Computed values

DFT-r2SCAN gives In1 Sc1 Y1 (P6$_3$/mmc) a reflectance (450 nm) of 42 %, a reflectance (550 nm) of 47 %, a reflectance (633 nm) of 51 % and a reflectance (650 nm) of 52 %.

DFT-r2SCAN predicts that Au1 C1 Ti3 (P2$_1$/m) has a reflectance (450 nm) of 47 %, a reflectance (550 nm) of 50 %, a reflectance (633 nm) of 51 % and a reflectance (650 nm) of 51 %.

DFT-r2SCAN gives Al4 Ga1 Pd3 Sr2 (P-4m2) a reflectance (450 nm) of 62 %, a reflectance (550 nm) of 73 %, a reflectance (633 nm) of 70 % and a reflectance (650 nm) of 69 %.

DFT-r2SCAN gives Au1 In1 Rh2 (Fm-3m) a reflectance (450 nm) of 53 %, a reflectance (550 nm) of 56 %, a reflectance (633 nm) of 59 % and a reflectance (650 nm) of 59 %.

DFT-r2SCAN gives SrNiRhSb2 (P4/nmm) a reflectance (450 nm) of 30 %, a reflectance (550 nm) of 44 %, a reflectance (633 nm) of 51 % and a reflectance (650 nm) of 54 %.

DFT-r2SCAN gives Ca2 Ga1 In3 (Pmm2) a reflectance (450 nm) of 53 %, a reflectance (550 nm) of 66 %, a reflectance (633 nm) of 72 % and a reflectance (650 nm) of 71 %.

DFT-r2SCAN gives Ca2 Sr1 (I4/mmm) a reflectance (450 nm) of 67 %, a reflectance (550 nm) of 77 %, a reflectance (633 nm) of 78 % and a reflectance (650 nm) of 78 %.

DFT-r2SCAN predicts that SrY3Ag4 (P4/mmm) has a reflectance (450 nm) of 37 %, a reflectance (550 nm) of 36 %, a reflectance (633 nm) of 45 % and a reflectance (650 nm) of 49 %.

DFT-r2SCAN gives Al4 La1 Y5 (P4/mmm) a reflectance (450 nm) of 59 %, a reflectance (550 nm) of 61 %, a reflectance (633 nm) of 61 % and a reflectance (650 nm) of 61 %.

r2SCAN+rVV10 gives Pd2 Se1 Te3 (C2/m) a reflectance (450 nm) of 62 %, a reflectance (550 nm) of 61 %, a reflectance (633 nm) of 60 % and a reflectance (650 nm) of 60 %.

DFT-r2SCAN predicts that Au7ZnAl2 (I4/mmm) has a reflectance (450 nm) of 72 %, a reflectance (550 nm) of 82 %, a reflectance (633 nm) of 86 % and a reflectance (650 nm) of 87 %.

DFT-r2SCAN gives Sc2CuAg3 (P4mm) a reflectance (450 nm) of 42 %, a reflectance (550 nm) of 55 %, a reflectance (633 nm) of 47 % and a reflectance (650 nm) of 47 %.